DFT results

cubic Cu (space group Fm-3m), H adatom on the (111) surface, H* on the step hcp site, H–Cu bonds: 1 to the step edge and 2 to the terrace, one adsorbate per 7.6 Å step length, non-reconstructed (332) vicinal slab, 11.7 Å terraces, close-packed B-step with a triangular microfacet
functional: RPBE on rescaled PBEsol geometries
remark: not checked against measurements; sensitive to the k-mesh
energy relative to its best terrace site: -0.01 eV